DFT results

K2SnI6 (Fm-3m)
functional: SCAN
remark: doubtful: the gap is so narrow that the bands may be inverted
me*: 0.21 mₑ

BaIn2O4 (P2_1/m)
functional: revTPSS
me*: 0.32 mₑ